DFT results

formula	case	functional	remark	result
the reaction Al(N(CH3)2)(dmap)* → Al(dmap)* + N(CH3)2* on Al/Ni-terminated NiAl(110)	dmap: 1-dimethylamino-2-propoxide	optB88-vdW//rev-vdW-DF2	the same calculation in rev-vdW-DF2 missed its lab check	activation barrier relative to the adsorbed reactant 1.05 eV
the reaction CH3C(CH)CH2* → CH2C(CH)CH2* + H* on Ru(10-15)	-	RPBE//rev-vdW-DF2	-	activation barrier relative to the adsorbed reactant 0.35 eV
reaction Mo(N(CH3)2)4* → Mo(CH3NCH2)(N(CH3)2)3* + H* on Mo(111)	-	rev-vdW-DF2	this method missed its lab check	activation barrier relative to the adsorbed reactant 0.31 eV; apparent activation energy relative to the gas-phase reactant -3.27 eV
elementary step chain-C6* → CCCC* + C2* over Rh(111)	chain-C6: a chain of bare carbon atoms	RPBE//rev-vdW-DF2	-	activation barrier relative to the adsorbed reactant 1.67 eV
the reaction CH3CCHCCH3* → CH3CCHCCH2* + H* on Al-terminated θ-CuAl2(001) precovered with 10.9 O per nm²	1.46 nm² cell	RPBE//rev-vdW-DF2	the surface itself rearranges; the layer has a lower arrangement that the search missed; the barrier may be too high, as the path starts above the reactants' lowest state; the layer rearranges into a higher form than its reference, and a lower one may exist; may include a further rebuilding of the surface	activation barrier relative to the adsorbed reactant 2.38 eV
reaction Ru(acac)* → Ru* + acac* on Ru/Si-terminated CsCl-type RuSi(110)	acac: acetylacetonate	optB88-vdW//rev-vdW-DF2	the same calculation in rev-vdW-DF2 missed its lab check	activation barrier relative to the adsorbed reactant 0.93 eV
CH3NH2* → CH3* + NH2* on Al/Ir-terminated IrAl(110)	-	r2SCAN+rVV10//rev-vdW-DF2	the same calculation in rev-vdW-DF2 missed its lab check	activation barrier relative to the adsorbed reactant 2.20 eV; apparent activation energy relative to the gas-phase reactant 0.88 eV
the reaction IrCl(CO)2* → IrCl(CO)* + CO* on Ir(111) precovered with 3.9 CO per nm²	1.03 nm² cell	optB88-vdW//rev-vdW-DF2	the same calculation in rev-vdW-DF2 missed its lab check on clean surfaces' barriers; the barrier may be too high, as the path starts above the reactants' lowest state	activation barrier relative to the adsorbed reactant 0.48 eV; reverse barrier height, E_b,rev, from products at infinite separation on the surface 0.57 eV; coverage-induced shift of the transition-state energy from its clean-surface value, both relative to the gas phase 0.31 eV